Calculated properties

| Crystal | Case | Theory | Remark | Specific resistance added to the clean boundary's [fΩ m²] | Specific resistance [fΩ m²] | Mean electron reflection probability [%] | Landauer conductance per area [×10¹⁵ S/m²] |
|---|---|---|---|---|---|---|---|
| C at the Σ5(001) twist GB in fcc Ir | interstitial, 2.71 solute atoms/nm² | PBEsol + Landauer transport | the same calculation in r2SCAN missed its lab check on pure metals' clean boundaries; may not be converged | -0.024 | 0.577 | 54.1 | 0.9369 |
| Ti at the Σ5 [001] symmetric tilt grain boundary with (210) boundary plane in fcc Al | dopant on Al site, 1.12 dopant atoms/nm² | r²SCAN + Landauer transport | this method missed its lab check on pure metals' clean boundaries; may not be converged | 0.093 | 0.530 | 42.8 | 0.8077 |
| Si-doped Σ17(530)[001] symmetric tilt grain boundary in bcc W | interstitial, 1.14 solute atoms/nm² | r²SCAN + Landauer transport | this method missed its lab check on pure metals' clean boundaries; may not be converged | -0.11 | 1.44 | 54.7 | 0.3804 |